* GeSi7 (P-4m2): PBEsol calculated E_g (direct) 0.551 eV
* zinc-blende CdS (F-43m), -1% biaxial strain in the (110) plane: PBEsol+D3 calculated E_g (direct) 0.954 eV; vs experimental value: unstrained CdS (sphalerite, F-43m): band gap = 2.42 eV (298 K)
* Fr2BaCl4 (I4/mmm), constrained to the Fr2PbCl4 lattice: rMS-RPBEl calculated E_g (direct) 5.359 eV
* InAl4PSb4 (I-4): PBEsol calculated E_g (direct) 1.312 eV